bare tetragonal SrTiO3(001), SrO-ended, ordered monolayer of the phosphonic acid C8H19O3P (R-PO(OH)2 → RPO3H* + H*, R = octyl, H* on a surface anion), 2.2 molecules per nm², 2 per cell | rev-vdW-DF2 (remark: this kind of calculation missed its lab check; such tilts were far too large; protons moved, so the layer isn't quite the equation's product; includes a rearrangement of the surface) | average tilt of the tails away from the perpendicular to the surface 78 °
bare θ-TaN(0001), ending in Ta, ordered monolayer of the carboxylic acid C7H6O2 (R-COOH → RCOO* + ½ H2, R = phenyl), 3.84 molecules per nm², 2 per cell | rev-vdW-DF2 (remark: this kind of calculation missed its lab check; such tilts were far too large; a carboxylate has bent over, and binds through its carbon too; a ring has leant over, and binds through its carbons) | average tilt of the tails away from the perpendicular to the surface 40.5 °
bare WC(0001), ending in W, ordered monolayer of the amine C18H39N (R-NH2 → RNH2*, R = octadecyl), 3.9 molecules per nm², 2 per cell | rev-vdW-DF2 (remark: this kind of calculation missed its lab check; such tilts were far too large) | average tilt of the tails away from the perpendicular to the surface 48 °
bare Au(111), ordered monolayer of the sulfonic acid C18H38O3S (R-SO3H → RSO3* + ½ H2, R = octadecyl), 3.92 molecules per nm², 2 per cell | rev-vdW-DF2 (remark: this kind of calculation missed its lab check; such tilts were far too large; without the herringbone reconstruction) | average tilt of the tails away from the perpendicular to the surface 47 °
fully OH-capped 4H-SiC(0001) surface, one OH per topmost Si, ordered monolayer of the silanetriol C12H25F3O3Si (O-H* + R-Si(OH)3 → O-Si(OH)2R* + H2O, R = 12,12,12-trifluorododecyl), 3.49 molecules per nm², 2 per cell | rev-vdW-DF2 (remark: this kind of calculation missed its lab check; on the hexagonally stacked one of this polytype's two terraces; such tilts were far too large; the silanes aren't cross-linked) | average tilt of the tails away from the perpendicular to the surface 50.5 °
clean (101̄0) facet of AlN, ordered monolayer of the thiol C10H5F17S (R-SH → RS* + H*, R = 1H,1H,2H,2H-perfluorodecyl, H* on a surface anion), 2.59 molecules per nm², 2 per cell | rev-vdW-DF2 (remark: this kind of calculation missed its lab check; such tilts were far too large; a packing with broken molecules is lower, so the layer may not last) | average tilt of the tails away from the perpendicular to the surface 48.5 °
diamond(111), with one H on each top C atom, ordered monolayer of the alkene C10H20 (C-H* + R-CH=CH2 → C-CH2CH2R*, R = octyl), 5.21 molecules per nm², 2 per cell | rev-vdW-DF2 (remark: this kind of calculation missed its lab check; such tilts were far too large) | average tilt of the tails away from the perpendicular to the surface 19.5 °
clean (110) facet of NiAl, ordered monolayer of the thiol C18H38S (R-SH → RS* + ½ H2, R = octadecyl), 3.46 molecules per nm², 2 per cell | rev-vdW-DF2 (remark: this kind of calculation missed its lab check; such tilts were far too large) | average tilt of the tails away from the perpendicular to the surface 54 °
bare MgO(100), ordered monolayer of the phosphonic acid C10H6F17O3P (R-PO(OH)2 → RPO3H* + H*, R = 1H,1H,2H,2H-perfluorodecyl, H* on a surface anion), 3.79 molecules per nm², 2 per cell | rev-vdW-DF2 (remark: this kind of calculation missed its lab check; such tilts were far too large; protons moved, so the layer isn't quite the equation's product; the molecules pull a cation off the surface, and may etch it) | average tilt of the tails away from the perpendicular to the surface 22.5 °
clean (110) facet of RuAl, ordered monolayer of the amine C12H27N (R-NH2 → RNH2*, R = dodecyl), 5.32 molecules per nm², 2 per cell | rev-vdW-DF2 (remark: this kind of calculation missed its lab check; r2SCAN+rVV10's magnetism here may be an artefact; such tilts were far too large) | average tilt of the tails away from the perpendicular to the surface 25 °
clean Ag(111), ordered monolayer of the carboxylic acid C12H24O3 (R-COOH → RCOO* + ½ H2, R = 11-hydroxyundecyl), 5.56 molecules per nm², 2 per cell | rev-vdW-DF2 (remark: this kind of calculation missed its lab check; such tilts were far too large) | average tilt of the tails away from the perpendicular to the surface 26.5 °
clean Re(0001), ordered monolayer of the thiol C6H6S (R-SH → RS* + ½ H2, R = phenyl), 3.81 molecules per nm², 2 per cell | rev-vdW-DF2 (remark: this kind of calculation missed its lab check; such tilts were far too large; a ring has leant over, and binds through its carbons) | average tilt of the tails away from the perpendicular to the surface 52 °